{"compound": "(101)-oriented MnCo2Ga4 surface", "space_group": "P4/mmm", "method": "r2SCAN", "WF [eV]": 4.28}